{"compound": "α-aluminum oxide", "space_group": "R-3c, #167", "system": "aluminum-site hafnium (Hf_Al), net spin 1 μB at charge 0 and 0 μB at charge -1", "method": "HSE06", "remark": "one vibration describes it poorly; from an extrapolated curve; such values missed their lab check", "S (q = -1, from the q = 0 geometry)": 39}
{"compound": "F dopant at the O site of amorphous In-Zn-O with cation ratio In:Zn = 5:1", "system": "Fermi level at the conduction band minimum, against ½F2 and ½O2", "method": "DD-PBE0", "remark": "a learned potential made the glass; not checked against measurements; some sites trap no further electrons; some of its traps are shallow in r2SCAN, and may ionise in a larger cell", "standard deviation of the formation energy over sites, charge state -1 [eV]": 0.63}
{"compound": "step NH3* + I* → NH2* + HI* on TaSi2(10-12) with Si termination", "method": "rev-vdW-DF2", "remark": "not checked against measurements; the surface itself rearranges", "surface reaction energy ΔE, each adsorbate in its own cell [eV]": 0.98}
{"compound": "3C-silicon carbide", "space_group": "F-43m, #216", "system": "gold in an interstitial position (Au_i), in the growth that favours it most, with chemical potentials relative to the elements of 0 eV for Au", "method": "r2SCAN with HSE06 band edges + a hydrogenic model with r2SCAN's band mass", "remark": "a lower state may be missing; not checked against measurements", "E_form at the VBM (q = 0) [eV]": 10.43}
{"compound": "Sb at the Cu(111)/β-Si3N4(0001) coincidence interface", "system": "one solute atom per 0.50 nm², matched at 9:1 surface cells, rotated by 0°, Si3N4 strained by -0.3% and -0.3%", "method": "PBEsol", "remark": "the same calculation in r2SCAN missed its lab check; an idealized interface, with no sites tried inside the Si3N4; the conductor would break within itself first; the fracture surfaces are metastable", "effect of solute on work of separation, per solute atom, Rice-Wang (positive = cohesion-enhancing, negative = embrittling), Cu-side fracture surface carrying the solute [eV]": -1.50}
{"compound": "hexafluoroacetylacetone (enol) adsorbed on Ru(0001), with a quarter layer of O in hcp hollows (2×2)", "system": "coverage 0.99 per nm², intact", "method": "r2SCAN+rVV10", "distortion energy of the surface on adsorption [eV]": 0.21, "E(adsorbate in adsorbed geometry) − E(relaxed free adsorbate) [eV]": 2.32, "interaction energy (E_int) of the distorted fragments, adsorbate and surface [eV]": -4.02, "Ec^nl contribution to E_ads [eV]": -0.87}
{"compound": "c-CH2CH2CH2CH2CH2CH2CHCH/Ir(211)", "method": "detailed balance with unit sticking on optB88-vdW//rev-vdW-DF2", "remark": "the same calculation in rev-vdW-DF2 missed its lab check on binding energies", "log10(k_des/s⁻¹) at 200 °C": -6.5, "log10(k_des/s⁻¹) at 300 °C": -2.3, "log10(k_des/s⁻¹) at 400 °C": 0.7}
{"compound": "gaseous Hf(NMe2)(OH)3", "system": "name: (dimethylamido)trihydroxohafnium", "method": "ωB97M-V//ωB97X-D3(BJ)", "ΔE_relax (cation, neutral geometry → cation geometry) [eV]": -0.60}
{"compound": "amorphous multicomponent oxide with In, Ga and Zn cations in a mole ratio of 3:1:1", "system": "O atom (of a hydroxyl; neighbours Zn at 1.97 Å (which has 4 O), In at 2.20 Å (6 O); H at 0.988 Å; 0.99 Å from the defect) at interstitial H (charge +1; as a hydroxyl; nearest metals Zn at 2.4 Å, In at 2.6 Å, Ga at 2.7 Å, In at 3.1 Å and In at 3.1 Å)", "method": "r²SCAN", "remark": "such values missed their lab check; a learned potential made the glass", "¹⁷O quadrupole coupling constant (C_Q) [MHz]": -4.83, "quadrupolar asymmetry parameter ηQ": 0.61}
{"compound": "interstitial H near the interface of pseudomorphic Si0.5Ge0.5 on Si(001)", "system": "1.4 Å into the Si0.5Ge0.5 from interface 1, bonded to 1 Ge + 1 Si at charge +1, bonded to 1 Si at charge -1", "method": "HSE06", "remark": "one site in one model; a metastable level; its depth differs with its charge; this method missed its lab check; includes rebonding", "ET,vert(+1→0) − EV(Si0.5Ge0.5) [eV]": 0.54, "Franck-Condon relaxation energy in charge state 0 after the vertical transition from +1 [eV]": 0.07, "ET,vert(0→+1) − EV(Si0.5Ge0.5) [eV]": 0.42, "Franck-Condon relaxation energy in charge state +1 after the vertical transition from 0 [eV]": 0.05, "mass-weighted displacement ΔQ between charge states +1 and 0 [amu^½ Å]": 7.8}
{"compound": "gas-phase dissociative electron attachment e⁻ + MoCl4(NEtMe) → MoCl3(NEtMe) + Cl⁻", "method": "r2SCAN-D4//ωB97X-D3(BJ)", "remark": "not checked against measurements", "thermodynamic threshold (T = 0 K) [eV]": -1.01}
{"compound": "Be-doped wurtzite ZnO with Be on 25% of cation sites", "system": "(0001) film at -1% biaxial strain, one quasi-random Zn36Be12O48 cell, single domain", "method": "r2SCAN+rVV10", "remark": "not checked against measurements", "C11 [GPa]": 251, "C12 [GPa]": 140, "C13 [GPa]": 120, "C33 [GPa]": 266, "C44 [GPa]": 49}
{"compound": "the aqueous cleavage of the Ge-Ge bond of Ge(GeH3)(OH)2-GeH3 (a cluster model of germanium) by HF", "system": "3 further explicit waters, etchant at 1 mol/L, associative path", "method": "ωB97M-V/SMD//B3LYP-D4", "remark": "this method missed its lab check; in ωB97M-V/SMD it lies below a neighboring minimum, so is no barrier from that side", "Gibbs activation energy ΔG‡ of TS1 measured from the separate reactants (2 H transfers with formation of the Ge-F bond, 25 °C) [kJ mol⁻¹]": 55.0}
{"compound": "W(CO)6 on the 2×1 reconstructed Si(100) surface terminated by one Cl per dimer atom", "system": "coverage 0.85 per nm², intact", "method": "r2SCAN+rVV10", "q_ads (Bader, net) [e]": -0.03, "vacuum level shift upon adsorption [eV]": -0.02}
{"compound": "zircon-type hafnium silicate", "system": "nitrogen-hydrogen pair (N_O–H_i), charge +1, spin 1/2, about C1 symmetry, nucleus: O with 1 Si at 1.64 Å and 2 Hf at 2.12 to 2.31 Å, 2.77 Å from the atom with the most spin", "method": "DD-PBE0 on HSE06 geometries", "remark": "this charge is never the stable one; the sign means little, as η is near 1", "¹⁷O quadrupole coupling constant [MHz]": -2.98}
{"compound": "the gas-phase ion-pair formation e⁻ + SiH2BrI → SiH2Br⁺ + I⁻ + e⁻", "method": "PBE0-D3(BJ)//ωB97X-D3(BJ)", "remark": "not checked against measurements", "thermodynamic threshold (T = 0 K) [eV]": 8.01}
{"compound": "amorphous In-Ga oxide (In:Ga = 1:1)", "system": "In atom (bonded to 6 O at 2.08 to 2.35 Å), defect-free, quenched sample 4", "method": "r2SCAN with semicore states", "remark": "such values missed their lab check, which had only other elements; a learned potential made the glass; the sign means little, as η is near 1", "¹¹⁵In NMR quadrupolar coupling parameter C_Q [MHz]": 181}
{"compound": "4H-SiC (P63mc) with Ge on 2.08% of the C sites (1.0×10²¹ cm⁻³)", "system": "periodic array of neutral dopants, site beside 4 Si (quasi-cubic), at the undoped r2SCAN lattice, site symmetry 3m, no spin-orbit coupling", "method": "TASK on r2SCAN geometries", "remark": "not checked against measurements", "calculated band gap Eg of the undoped host [eV]": 2.954}
{"compound": "the gas-phase dissociative ionization e⁻ + NHMe → CH3⁺ + NH + 2 e⁻", "system": "parent molecule: methylaminyl radical", "method": "B2GP-PLYP-D3(BJ)//ωB97X-D3(BJ)", "remark": "not checked against measurements", "thermodynamic threshold (T = 0 K) [eV]": 13.00}
{"compound": "gaseous CHFBr2⁺", "system": "doublet, rearranged, cation of: dibromofluoromethane", "method": "ωB97X-D3(BJ)", "charge on the C atom from Hirshfeld population analysis (HPA) [e]": 0.12, "charge on the H atom from Hirshfeld population analysis (HPA) [e]": 0.12, "charge on the F atom from Hirshfeld population analysis (HPA) [e]": 0.01, "Hirshfeld charge on each Br atom [e]": 0.38, "Hirshfeld spin density on C": 0.02, "Hirshfeld spin density on H": 0.00}
{"compound": "gaseous AuMe(CNMe)", "system": "name: methyl(methyl isocyanide)gold", "method": "ωB97M-V//ωB97X-D3(BJ)", "remark": "not checked against measurements", "IP_vert [eV]": 8.41, "adiabatic ionisation energy [eV]": 8.19, "EA_adiab [eV]": 0.05, "anion vertical electron detachment energy (VEDE) [eV]": 1.06}
{"compound": "breaking of the silicon-silicon bond in SiH2(OH)-Si(OH)3 (a molecular model of silicon) by the OH⁻ ion in water", "system": "3 further explicit waters, etchant at 1 mol/L, associative path", "method": "LC-ωPBE-D3(BJ)/SMD//B3LYP-D4", "remark": "this method missed its lab check", "Δ‡G at 25 °C (greatest increase from the reactants or any preceding local minimum) [kJ mol⁻¹]": 65.2, "common logarithm of the transition-state theory (TST) rate per bond per second in 1 molar etchant at 25 °C": 1.4}
{"compound": "cyclo[CCH2CH2CHCHCHCH2CH] adsorbed on Al-terminated θ-CuAl2(001)", "method": "optB88-vdW//rev-vdW-DF2", "remark": "the same calculation in rev-vdW-DF2 missed its lab check", "formation energy referenced to gas-phase CH4 and H2 [eV]": 7.33}
{"compound": "gas-phase silylation reaction TiCl4 + SiH2Cl2 → Ti(SiHCl2)Cl3 + HCl", "method": "PW6B95-D3(BJ)//ωB97X-D3(BJ)", "remark": "not checked against measurements", "enthalpy barrier at 298 K with respect to the free reactants on the singlet potential energy surface [kJ mol⁻¹]": 184.0}